Calculated properties

According to HSE, Cs3RbMn2Cl8 (P-3m1) has a largest sphere-integrated Mn moment magnitude of 4.29 Bohr magnetons.
According to HSE, K2UCl6 (P-1) has a largest sphere-integrated U moment magnitude of 1.87 Bohr magnetons.